compound  case  functional  remark  activation barrier (from the adsorbed state) [eV]  transition-state energy (relative to the separated reactants) [eV]  reverse barrier (from the adsorbed products) [eV]  overall barrier (largest rise from any state to a later one, desorption included) [eV]
low-cristobalite SiO2(101) with 4.9 single silanol groups per square nanometre  reaction O-HfCl3* + MeOH → O-HfCl2(OMe)* + HCl (co-reactant's ligand exchange; following O-H* + HfCl4 → O-HfCl3* + HCl; the grafted Hf is bonded to one O and one OH of the surface), 1.63 nm² cell  r²SCAN+rVV10  this method missed its lab check on barriers  1.05  -0.15  0.08  1.35